In2IrO6 (001) in P4_2/mnm, 19.7 Å slab; DFT (LDA); magnetic moment: 0.0 μB per atom
PrSF (100) in P4/nmm, 3.9 Å slab; hybrid DFT (HSE06); magnetic moment: 0.7 μB per atom
Co2TlSe2 in I4/mmm; DFT (LDA); magnetic moment: 0.3 μB per atom
RhIrSrO6 in P312; PBEsol+SOC; magnetic moment: 0.0 μB per atom
Sn6V6La (10-11) in P6/mmm, 4.2 Å slab; BLYP; magnetic moment: 0.1 μB per atom
GaMnGe in I4/mmm; DFT (r2SCAN); magnetic moment: 1.0 μB per atom; vs measured: GaMnGe (Cu2Sb type, P4/nmm): saturation moment per atom 0.553 μB
NiCo2PdGe2 (11-20) in P3m1, 6.0 Å slab; HISS; magnetic moment: 0.6 μB per atom
MoScC2, film, in (11-20) orientation,, thickness t ≈ 8 Å (ordered-cell indices), Lu substitution at the outermost Sc sites; HISS; magnetic moment: 0.1 μB per atom
CuCoLa2O6 (11-20) in R-3, 10.9 Å slab; r²SCAN+rVV10 (remark: doubtful); magnetic moment: 0.2 μB per atom
GaRuCrV (110) in F-43m, 8.4 Å slab; SCAN+rVV10 (remark: doubtful); magnetic moment: 0.6 μB per atom
RuIrSr4O8 in Cmmm; DFT-PBEsol; magnetic moment: 0.1 μB per atom
Ir8Fe3 (100) in C2/m, 4.1 Å slab; hybrid DFT (HSE06); magnetic moment: 1.2 μB per atom
FeMnCaGe2 (100) in I-4m2, 3.9 Å slab; DFT (LDA); magnetic moment: 1.0 μB per atom
Eu2H3Br in P-3m1, (11-20) surface, 7.9 Å film; DFT (r2SCAN); magnetic moment: 2.3 μB per atom
YFe4Ge2 in P42/mnm, (100) surface, 7.1 Å film; hybrid DFT (HSE06); magnetic moment: 1.6 μB per atom
MnMgF4 (001) in C2/c, 3.6 Å slab; DFT (r2SCAN); magnetic moment: 0.8 μB per atom